First-principles data

r2SCAN+rVV10 run on 2D heterostructure Bi₂Te₂Se/SnS₂ finished: binding energy = 13.0 meV/Å², spacing = 3.49 Å, interface dipole = -0.0909 eV
r2SCAN+rVV10 with HSE06 band edges run on Pnma SrCO3(101) on P42/nmc ZrO2(001) finished: valence offset (film less substrate) = 0.500 eV, conduction offset (film less substrate) = 1.21 eV